Computed values

* Hf2MoB2 in P4/mbm: DFT-r2SCAN calculated VBM–CBM gap 0.00 eV
* TlIrF6 in R-3: DFT-r2SCAN energy above the convex hull 0.0 meV atom⁻¹, cohesive energy per atom 3.65 eV/atom, mass density 6.80 g/cm³, formation enthalpy with spin-orbit coupling -1.843 eV/atom